Within r²SCAN+rVV10, La5 Se1 Sn3 (No. 193) is found to have a highest magnetic moment on any atom of 0.17 μB, a magnetisation μ0M of 0.04 T, a Fermi-level spin polarization magnitude of 76 % and an E(lowest non-FM order) − E(FM) of 13 meV per magnetic atom.